First-principles data

[MACE-MPA-0 (machine-learned potential)] IrRhCo2 in R-3m: C44 = 115.2 GPa, νH = 0.267, polycrystalline longitudinal sound velocity = 5.720 km/s, aggregate shear-wave velocity VS = 3.226 km/s, θD from the mean sound velocity = 454.6 K
[PBE+D3(BJ)] rhombohedral Li₄Ag₂ZnGe in R3m: N(E) within ~0.2 eV of EF = 0.256 states/eV per atom
[PBE+D3(BJ)] trigonal PbHfN₂ in P3m1: volume per atom = 19.4 Å3/atom
[GGA-PBEsol] hexagonal lithium peroxide: electron effective mass = 0.90 m0
[PBE+D3(BJ)] hexagonal copper(II) oxide (CuO) in P6₃/mmc, at p = 0.5 GPa (remark: doubtful): N(E) within ~0.4 eV of EF = 0.941 states/eV per atom
[GGA-PBEsol] Hf4Zr4C3N5 in Cm: unit-cell parameter a = 10.73 Å, unit-cell parameter b = 3.231 Å, c-axis length = 11.20 Å, density = 10.30 g/cm3, mean distance to the closest neighbouring atom = 2.267 Å, β (conventional cell) = 100.1 °
[vdW-DF2] cubic barium tin oxide in Pm3̄m, ε_[111] = +0.5%, uniaxial (remark: without LO-TO splitting): highest-frequency Γ mode without LO–TO splitting = 524 cm⁻¹ [experimental value: BaSnO3 (cubic perovskite, Pm-3m): highest zone-centre phonon 723 cm⁻¹ (single crystal, LO3 mode, flux-grown, far-IR spectroscopy)]
[GGA-PBEsol] CaBeO4 in P21/c: volume per atom = 9.3 Å3/atom
[r²SCAN] fcc nickel: net magnetic moment μ = 0.75 Bohr magnetons per atom [experimental value: saturation moment per atom 0.6 μB (bulk value)]
[PBE+D3(BJ)] trigonal VSnS₂Se₂ in P3m1, +2% equibiaxial strain in (0001), other strain components zero: net magnetic moment μ = 0.17 Bohr magnetons per atom
[GW (G0W0@PBE)] trigonal Pb₂CdS₂Se in P3m1: calculated band gap Eg = 1.14 eV
[GGA-PBE] Ti4ZnGeC2 in P-6m2: ΔHf = -0.73 eV per atom